compound & space group & system & theory & volume [Å³/atom] \\
\hline
orthorhombic ordered Rb$_{0.5}$Na$_{2.5}$As & Immm & (010)-plane biaxial strain: -0.5% & DFT-HSE06 & 31.8 \\
tetragonal LiCuSO$_4$ & I$\bar{4}$ & - & vdW-DF & 13.3 \\